Calculated properties

Calculations on an interstitial W atom (W$_{i}$) in wurtzite BeO [P6$_3$mc] with DD-RSH-CAM (remark: this charge state isn't settled) yield a nearest-neighbor W-Be distance (charge state 0) of 2.09 Å, a nearest-neighbor W-Be distance (charge state -2) of 2.07 Å and a nearest-neighbor W-Be distance (charge state -4) of 1.98 Å.